An ordered monolayer of the carboxylic acid C11H5F17O2 (R-COOH → RCOO* + H*, R = 1H,1H,2H,2H-perfluorodecyl, H* on a surface anion) on uncovered (110) surface of TiO<sub>2</sub> with the rutile structure (2.09 molecules per nm², 2 per cell) was studied in optB88-vdW on rev-vdW-DF2 geometries (remark: not checked against measurements; sensitive to the slab's thickness), where its grafting energy per molecule from the vapour onto the ungrafted surface (favourable when negative) equals -2.99 eV.